We ran r2SCAN on IrO8P2Tl (C2/m, monoclinic) and found that its me* is 4.00 m₀. We ran r2SCAN+rVV10 on C14H20CoCuN4O12 (P-1, triclinic) and found that its me* is 5.90 m₀. When ClMoO4Pr (P2_1/c, monoclinic) is calculated with r2SCAN, the me* is 3.60 m₀. When BiO8Sc2Ta (Cmmm, orthorhombic) is calculated with r2SCAN, the me* is 0.45 m₀.